First-principles data

1. Rh2CuAl in P4/mmm: HSE06 density of states N(E) averaged over approximately EF ± 0.2 eV 0.600 states/eV per atom, mean Fermi velocity ⟨vF⟩ 4.337 10⁵ m/s
2. Cu2GeSe2Te in Imm2, No. 44: PET-OMAD-S (machine-learned potential) frequency of the lowest Γ-point optical mode (negative values denote imaginary frequencies) 48.89 cm-1
3. Ta2Y3La2O12 in C2/m, No. 12: r²SCAN enthalpy of formation -3.58 eV/atom
4. AuCuTlRbI4 in C2, No. 5, +1% uniaxial strain along [100]: PET-OMat-S (machine-learned potential) (remark: without LO-TO splitting) maximum zone-center phonon frequency (no LO-TO splitting) 244 cm-1
5. Al2NbTi2 in Amm2, No. 38, on the lattice of Ti2VAl2: MS-PBEl density of states N(E) averaged over approximately EF ± 0.2 eV 0.800 states/eV per atom
6. HfTiPdCu in P4mm: PBEsol frequency of the lowest Γ-point optical mode (negative values denote imaginary frequencies) 116.8 cm-1, ab-plane electron-phonon resistivity at room temperature 17.77 micro-ohm cm, phonon-induced electrical resistivity in the c direction at room temperature 19.41 micro-ohm cm, electron-phonon coupling constant λ 0.293, electron MFP at room temperature 7.560 nm
7. CdMnIn2F6 in Fm-3m, No. 225: r²SCAN (remark: not the ground state) enthalpy of formation -2.29 eV/atom
8. Cs2H2FBr3 in Fmm2, No. 42, on the lattice of Cs2H2FCl3: r²SCAN (remark: without LO-TO splitting) maximum zone-center phonon frequency (no LO-TO splitting) 2963 cm-1
9. In2Au4PBi in I4/mmm: r²SCAN frequency of the lowest Γ-point optical mode (negative values denote imaginary frequencies) -30.07 cm-1
10. MoWNbTa in I4/mmm, No. 139, -0.5% biaxial strain in the (001) plane: optPBE-vdW volume per atom 16.9 Å^3/atom
11. Al2YN3 in Cmc2_1, No. 36: HSE06 calculated minimum vertical band gap 3.547 eV
12. TaTi2ScO8 in I-4m2, No. 119: PBEsol enthalpy of formation -3.04 eV/atom